Computed values

Compound  Symmetry  Case  Functional  Electronic density of states near the Fermi level (within about 0.4 eV) [states/eV per atom]
Ca2Zn3Ge  Pmc21  -  HSE06  0.283
ScRh2Ni  P4/mmm  Pt substituting for Ni, 1 in 8  rMS-RPBEl  0.954